With ωB97X-D3(BJ), we obtain for the gas-phase insertion TaH3Cp2 + SiHCl → TaH2(SiH2Cl)Cp2 a Hirshfeld charge of the tantalum atom in the product of 0.24 e and a Hirshfeld charge of the silicon atom in the product of 0.14 e.